Computed values

Calculations on an S atom (in C2H5S; bonded to C, and to 3 La of the surface) of reacted EtSH (split into C2H5S (on La) and H (on O)) on clean h-La2O3(0001) surface (adsorbate coverage of 0.83 per nm²) with r2SCAN ΔSCF on r2SCAN+rVV10 geometries (remark: not checked against measurements; other products may be lower) yield an initial-state part of the S 2p3/2 shift (relative to S bonded to H and C in gaseous EtSH) of -1.22 eV.